Calculated properties

A15 Mo3Os (space group Pm-3n) was studied in DFT (PBEsol), where its D(E) averaged from about 0.2 eV below to about 0.2 eV above EF equals 1.012 states/eV per atom.
Within LAK, NbFeBa2O6 (space group P4/mmm, #123) (+1.6% biaxial strain in the (110) plane, other dimensions held) is found to have a D(E) averaged from about 0.2 eV below to about 0.2 eV above EF of 0.094 states/eV per atom, a spin polarization near the Fermi level of -39.56 % and a maximum local spin moment of 4.103 μ_B.
In the lab, Mn4N (Pm-3m) shows an ordered moment of 0.9 μB (for Mn, face-centre site). Within DFT (PBE), antiperovskite Mn4N (remark: doubtful) is found to have a D(E) averaged from about 0.2 eV below to about 0.2 eV above EF of 1.009 states/eV per atom, a spin polarization near the Fermi level of 56.49 % and a maximum local spin moment of 3.307 μ_B.
Within DFT (PBE), Cu2Mn2AsSb (space group P4mm) (remark: not the ground state) is found to have a D(E) averaged from about 0.2 eV below to about 0.2 eV above EF of 0.609 states/eV per atom, a spin polarization near the Fermi level of -38.54 % and a maximum local spin moment of 3.465 μ_B.
Within DFT-LDA, Zn5Ca (space group P6/mmm, #191) (on the lattice of CaPt5) is found to have a D(E) averaged from about 0.2 eV below to about 0.2 eV above EF of 0.381 states/eV per atom.
NiFe2 (space group P-3m1, #164) was studied in DFT-LDA, where its D(E) averaged from about 0.2 eV below to about 0.2 eV above EF equals 1.014 states/eV per atom, its average electron speed at the Fermi level equals 2.879 10⁵ m/s, its spin polarization near the Fermi level equals -57.71 % and its maximum local spin moment equals 2.531 μ_B.
SnMnN2 (space group P3m1, #156) was studied in WC, where its D(E) averaged from about 0.2 eV below to about 0.2 eV above EF equals 0.428 states/eV per atom, its average electron speed at the Fermi level equals 3.285 10⁵ m/s, its spin polarization near the Fermi level equals -19.23 % and its maximum local spin moment equals 2.155 μ_B.
InGa2SbBi2 (space group P3m1, #156) (+1.5% biaxial strain in the (0001) plane, other dimensions held) was studied in DFT (PBEsol), where its D(E) averaged from about 0.2 eV below to about 0.2 eV above EF equals 0.082 states/eV per atom, its strain energy per atom equals 4.415 meV per atom and its average in-plane stress (tensile positive) equals 1.425 GPa.